Computed values

* Y2PtCu4Ga3 [P-4m2], Zr substituting for Y, 1 in 8: r²SCAN+SOC density of states within about 0.4 eV of the Fermi level 0.507 states/eV per atom
* barium copper indium sulfide (BaCu2InS4) [I-42m, tetragonal], Al_In center, 1 in 4: PBEsol density of states within about 0.4 eV of the Fermi level 0.348 states/eV per atom
* TaCu2Zn3 [P4/mmm]: r²SCAN density of states within about 0.4 eV of the Fermi level 0.319 states/eV per atom
* Sc2HfS4 [Cmmm], neutral S vacancy (4-fold site), 28-atom cell: HISS density of states within about 0.4 eV of the Fermi level 0.328 states/eV per atom
* ScIrRh6 intermetallic [Fm-3m, cubic], Lu_Sc center, 1 in 4: HSE12 density of states within about 0.4 eV of the Fermi level 0.541 states/eV per atom
* Mg2Rh2Zn [P4/mbm], neutral Mg-on-Zn antisite, 40-atom cell: HSE06 density of states within about 0.4 eV of the Fermi level 0.316 states/eV per atom
* Zr3PdZn8 intermetallic [Cm, monoclinic], neutral Vac_Zr center (next to 3 Pd, 12 Zn and 1 Zr), 36-atom cell: BEEF-vdW density of states within about 0.4 eV of the Fermi level 0.620 states/eV per atom
* vanadium niobium oxide (VNbO4) [P-6m2, hexagonal], neutral Va_Nb center, 24-atom cell: r²SCAN+D3(BJ) density of states within about 0.4 eV of the Fermi level 0.347 states/eV per atom, spin polarisation near the Fermi level 6.94 %, net spin moment of the cell 3.739 μB, largest spin moment on one atom 0.999 μB